DFT results

- FeMnNi₃ (space group Cmcm, no. 63), at 5 GPa: r2SCAN density of states within about 0.2 eV of the Fermi level 0.497 states/eV per atom, spin polarisation near the Fermi level -42.15 %, largest spin moment on one atom 3.684 μB
- Rh₂CoCuAl₄ (space group R3̄m, no. 166): r2SCAN density of states within about 0.2 eV of the Fermi level 0.485 states/eV per atom
- V3Al (space group Pm-3n), +1.5% biaxial strain in the (001) plane: BEEF-vdW density of states within about 0.2 eV of the Fermi level 1.730 states/eV per atom, mean in-plane stress, positive in tension 1.499 GPa
- 1T-palladium diselenide, started as C2/m: HSE06+D3(BJ) density of states within about 0.2 eV of the Fermi level 0.289 states/eV per atom, mean Fermi velocity 6.302 10⁵ m/s, energy relative to the Pnnm structure -54.43 meV/atom